Simulation summary

AlB2-type TiB2 in No. 191, +2.4% uniaxial strain along [11-20]
functional: BLYP
DOS within ~0.2 eV of EF: 0.151 states/eV per atom
average band velocity magnitude at EF: 4.160 10⁵ m/s
elastic strain energy: 8.653 meV/atom
uniaxial stress (+ tensile, − compressive): 13.05 GPa

monoclinic Mn2Cl2BrI in No. 8, spins up-up-down
functional: PBEsol
maximum local spin moment: 4.528 Bohr magnetons
relative total energy (ferromagnetic start = 0): -17.51 meV per Mn atom